At the r2SCAN+rVV10 level, the reaction Si-H* + SiH3(NSi2H6) → Si-SiH3* + disilazane on Si(100)-(2×1) with two H per dimer, one on each dimer atom (simulation cell cross-section 1.18 nm²) shows a length of the new Si-Si bond in the product of 2.34 Å.